[HSE] Mn4FePtNi4 (P4mm, no. 99), (001) in-plane biaxial strain of +1.6%, no out-of-plane cell relaxation: magnetization M = 2.33 μ_B/atom